Calculated properties

PET-OMat-S (machine-learned potential) predicts that Mg2Pt2TiMnO8 (space group C2/m) (remark: doubtful: the cell and its end members may not have kept one structure) has an energy of mixing from MgPtTiO4 and MgPtMnO4 in the Imma structure of -9.219 meV/atom.